Calculated properties

| crystal | case | functional | remark | E − E(AbA BaB) [meV per unit cell] | d_int (distance between the layers' facing atomic planes) [Å] |
|---|---|---|---|---|---|
| bilayer of H-MoSTe (S-Mo-Te from the bottom) on H-MoSTe (Te-Mo-S from the bottom) with its upper layer shifted 7/12 of the cell's long diagonal from AbA AcA stacking | sites lettered from the bottom, anions in capitals, AbA BaB is at 1/3 | r2SCAN+rVV10 | not checked against measurements | 5.84 | 3.050 |